Computed values

Formula & Symmetry & System & Method & Remark & Result \\
\hline
cyclo[CH2CH2CH2CH2CH2CH] adsorbed on Al-terminated γ-TiAl(110) & - & - & optB88-vdW//rev-vdW-DF2 & the same calculation in rev-vdW-DF2 missed its lab check & formation energy referenced to gas-phase CH₄ and H₂ 4.12 eV \\
amorphous phase of In-Ga-Zn-O with 1:3:2 cation stoichiometry & - & Ga atom (bonded to 4 O; to 5 O without the defect; 2.24 Å from the defect) at an O vacancy holding one H (charge +1; as H on metal; the missing O was bonded to 3 Ga and 1 Zn; nearest metals Ga at 1.8 Å, Ga at 2.2 Å, Ga at 2.3 Å, Zn at 2.3 Å and Ga at 2.9 Å) & r2SCAN meta-GGA & such values missed their lab check; a learned potential made the glass & ⁷¹Ga QCC (C_Q) -19.1 MHz; ηQ 0.81 \\
gas-phase reaction Ge2H6 + NH3 → GeH3(NH2) + GeH4 & - & - & PBE0-D3(BJ) & - & magnitude of the imaginary vibrational frequency at the first-order saddle point 155 cm^-1; internuclear distance of the partially broken N-H bond in the activated complex 1.055 Å; Ge···Ge separation in the TS geometry for the bond undergoing cleavage 3.110 Å; transition-state Ge-H bond length (bond being formed) 2.356 Å; transition-state Ge-N bond length (bond being formed) 2.007 Å \\
surface reaction CCO_ads → CO_ads + C_ads over W(110) & - & - & optB88-vdW//rev-vdW-DF2 & not checked against measurements & reaction energy for separately adsorbed reactants and products -0.26 eV \\
substitutional P on the Ru site at the Σ5(310)[001] symmetric tilt grain boundary of CsCl-type RuAl & - & 3.55 solute atoms per nm² & PBEsol + Landauer transport & the same calculation in r2SCAN missed its lab check on pure metals' clean boundaries; the solute changed the boundary's structure; may not be converged & segregation-induced change in GB specific resistance -0.080 fΩ m²; AR 2.16 fΩ m²; average electron reflection coefficient 74.0 %; area-normalised Landauer conductance, G/A 0.3419 ×10¹⁵ S/m² \\
amorphous In-Ga-Zn oxide (In:Ga:Zn = 2:2:1) & - & O atom (bonded to 1 In, 2 Ga and 1 Zn at 1.93 to 2.43 Å), defect-free, quenched sample 5 & HSE06 on r²SCAN geometries & such values missed their lab check; a learned potential made the glass & C_Q(¹⁷O) 3.01 MHz \\
nitrogen substituting for oxygen in amorphous gallium zinc oxide with Ga:Zn = 1:5 & - & at an O site originally bonded to Ga at 1.87 Å, Zn at 2.02 Å, Zn at 2.03 Å, Zn at 2.12 Å & HISS & a learned potential made the glass; not checked against measurements, and a related check on crystals missed; a single hole may be bound too weakly; one site in one model & correlation energy U 0.49 eV \\
Ge & Fd-3m & P on Ge's site at the Lomer edge dislocation, Burgers vector 1/2⟨110⟩, line along ⟨110⟩, glide plane (001), core structure: 5/7 ring, one defect per 16.1 Å of line & r2SCAN meta-GGA & the crystal between the cell's cores is strongly sheared & nearest-neighbor distance of P in bulk, q = +1 2.43 Å; Löwdin charge of P in the bulk, charge state +1 0.07 e \\
amorphous InGaZnO₄ with 6.9 OH/nm² & - & reaction O-H* + O-Ti(OiPr)3* → (O)2Ti(OiPr)2* + iPrOH (later ligand exchange; following O-H* + Ti(OiPr)4 → O-Ti(OiPr)3* + iPrOH; the grafted Ti is bonded to one O and one OH of the surface), 1.16 nm² cell & r²SCAN+rVV10 & one patch of a glass that a learned potential made & TS distance between the H and O atoms that become bonded 1.77 Å; d(O–H) at the TS (bond cleaved) 0.99 Å; d(Ga–O) at the TS (bond cleaved) 2.41 Å; d(Ti–O) at the TS (bond cleaved) 4.33 Å; lower bound on the size of the imaginary frequency along the reaction coordinate at the TS 77 cm^-1 \\
nickel monosilicide (NiSi) & No. 62 & Niᵢ & r²SCAN + transition-state theory with r²SCAN vibrations & this method missed its lab check on diffusion in compounds & log10 Dd ∥ c (defect diffusivity in cm²/s, T = 300 °C) -18.4 \\
α-quartz SiO2 & P3221 & interstitial H next to interstitial O, charge 0, C1 symmetry, local vibrational mode: the 2nd highest of 2, a bend or wag of H across its bond to O, in a phonon gap & r2SCAN meta-GGA & - & KE(defect H)/KE(mode) 0.79; kinetic energy fraction of the mode localized on an O atom near the defect 0.07; KE(defect O)/KE(mode) 0.03; tilt of the defect H atom's oscillation direction away from the c-axis 46 ° \\
CH₂CHCHC(ads) on Ru(10-11) & - & - & rev-vdW-DF2 & - & total net Bader charge summed over the adsorbate atoms -0.80 e; adsorption-induced work function shift Δφ for a surface area of 0.93 nm² per adsorbate -0.67 eV; highest harmonic vibrational frequency of the adsorbate 3079 cm^-1 \\